Computed values

## USi in Pnma
r2SCAN meta-GGA results
D_calc: 10.02 g/cm^3
E_coh: 5.43 eV atom⁻¹
density of states at the Fermi level: 1.12 per eV per atom
experiment: USi (ζ, orthorhombic, Pnma): density = 10.4 g/cm³

## HgSeS2 in C2
r²SCAN+rVV10 results
magnetic moment per atom: 0.00 Bohr magnetons per atom

## LaHCl2 in P63/mmc
HSE06 hybrid DFT results
cell volume per atom: 25.6 Å³ per atom

## LaAgCdAs2 in P3m1
r²SCAN+rVV10 results
bulk modulus B: 73 GPa

## PtRh2O4 in P2/m
r2SCAN meta-GGA results
cell volume per atom: 11.3 Å³ per atom

## GdYB8 in Cmmm
r2SCAN meta-GGA results
cell volume per atom: 10.2 Å³ per atom

## fluorite-type AuGa2
r2SCAN meta-GGA results
G-modulus: 19 GPa
elastic modulus (E): 53 GPa

## BaCa in Pm-3m
GGA-PBE results
cell volume per atom: 52.7 Å³ per atom

## KLiS in P4/nmm
r2SCAN meta-GGA results
E_form: -1.43 eV atom⁻¹

## BaTm2O4 in P21/m
GGA-PBE results
E_form: -3.31 eV atom⁻¹

## Mg3NiAs2 in R3m, no spin
r2SCAN meta-GGA results
E_form: -0.45 eV atom⁻¹

## Rb3RhH4 in I4/mmm
r2SCAN meta-GGA results
D_calc: 4.00 g/cm^3
decomposition energy ΔE_d (compound minus competing phases): 35 meV atom⁻¹
E_coh: 2.42 eV atom⁻¹

## CeCuF6 in C2/m
r²SCAN+rVV10 results
cell volume per atom: 17.1 Å³ per atom

## Si7B6O23 in Ima2
HSE06 hybrid DFT results
magnetic moment per atom: 0.00 Bohr magnetons per atom

## Ca2FeSbO6 in P21/c
a test of r²SCAN+U's magnetic order (no splitting calculated) results
average altermagnetic spin splitting (HSE06): 0.000 eV

## Li2NiGeO4 in Imma
r2SCAN meta-GGA results
D_calc: 5.05 g/cm^3
decomposition energy ΔE_d (compound minus competing phases): 36 meV atom⁻¹
E_coh: 4.74 eV atom⁻¹

## LiLa2Cd in Fm-3m
r2SCAN meta-GGA results
maximum local moment m_max: 0.16 μ_B
magnetization: 0.07 T
abs(P(E_F)): 12 %
energetic preference for ferromagnetism over the lowest-lying alternative ordering: 7 meV per magnetic atom

## K3Rh in Fm-3m
r²SCANh results
computed minimum direct band gap: 0.35 eV
D_calc: 2.86 g/cm^3

## Sr3Ca2Al6 in P-6m2
r2SCAN meta-GGA results
E_form: -0.27 eV atom⁻¹

## Ba3V2S8 in R-3m, no spin
GGA-PBE results
E_form: -1.21 eV atom⁻¹

## NaInPb in P4/nmm
r2SCAN meta-GGA results
D_calc: 6.37 g/cm^3
E_coh: 2.31 eV atom⁻¹
density of states at the Fermi level: 0.20 per eV per atom

## ZrGa3Al in P4/mmm
GGA-PBE results
cell volume per atom: 18.1 Å³ per atom

## Rb2CuP in Cmcm
r2SCAN meta-GGA results
magnetic moment per atom: 0.00 Bohr magnetons per atom

## VCrP in P4/nmm, no spin
GGA-PBE results
cell volume per atom: 12.2 Å³ per atom